Calculated properties

Calculations on a Va_O center in Li2HfO3 [C2/c] (crystallographic site 8f, atomic coordinates (0.23, 0.42, 0.51)) with r²SCAN with HSE06 band edges yield a (-/2-) charge transition level below the CBM of 0.21 eV.